Calculated properties

Within r2SCAN+rVV10, Tl3Ca2NpSe6 (C2/m) is found to have a nearest neighbours (Np–Se) of 2.75 Å, a nearest neighbours (Ca–Se) of 2.95 Å and a nearest neighbours (Tl–Se) of 3.22 Å.

Within r²SCAN, rhombohedral CaIr12B6 (No. 166) is found to have a nearest neighbours (Ir–B) of 2.22 Å and a nearest neighbours (Ca–Ir) of 3.32 Å.

ZrSi2-type HfSi2 was studied in r²SCAN, where its nearest neighbours (Si–Si) equals 2.39 Å and its nearest neighbours (Hf–Si) equals 2.69 Å.

cubic Lu3Ni5O12 (No. 230) was studied in r2SCAN+U, where its nearest neighbours (Ni–O) equals 1.84 Å and its nearest neighbours (Lu–O) equals 2.29 Å.

Within r²SCAN, tetragonal SrVRh2 (No. 123) is found to have a nearest neighbours (V–Rh) of 2.58 Å and a nearest neighbours (Sr–Sr) of 3.08 Å.

rhombohedral Cs2(PF6)I (No. 166) was studied in r²SCAN, where its nearest neighbours (P–F) equals 1.62 Å, its nearest neighbours (Cs–F) equals 3.19 Å and its nearest neighbours (Cs–I) equals 3.92 Å.

tetragonal LaIrAuGe2 (No. 129) was studied in r²SCAN, where its nearest neighbours (Ir–Ge) equals 2.40 Å, its nearest neighbours (Au–Ge) equals 2.67 Å and its nearest neighbours (La–Ge) equals 3.30 Å.

La2TiIr4Ga3 (P-4m2) was studied in r²SCAN, where its nearest neighbours (Ir–Ga) equals 2.49 Å, its nearest neighbours (Ti–Ir) equals 2.57 Å and its nearest neighbours (La–Ga) equals 3.22 Å.

Within r2SCAN+rVV10, orthorhombic Sr3Ag2Sb3 (No. 63) is found to have a nearest neighbours (Ag–Sb) of 2.81 Å, a nearest neighbours (Sr–Sb) of 3.29 Å and a nearest neighbours (Sr–Ag) of 3.33 Å.

monoclinic Y6As3TeS2 (No. 12) was studied in r²SCAN, where its nearest neighbours (Y–As) equals 2.78 Å, its nearest neighbours (Y–S) equals 2.85 Å and its nearest neighbours (Y–Te) equals 3.02 Å.

trigonal Tl2NiPt3Se6 (No. 164) was studied in r²SCAN, where its nearest neighbours (Ni–Se) equals 2.42 Å, its nearest neighbours (Pt–Se) equals 2.47 Å and its nearest neighbours (Tl–Pt) equals 2.99 Å.

monoclinic LiBa2GaSe4 (No. 11) was studied in r2SCAN+rVV10, where its nearest neighbours (Ga–Se) equals 2.39 Å, its nearest neighbours (Li–Se) equals 2.50 Å and its nearest neighbours (Ba–Se) equals 3.26 Å.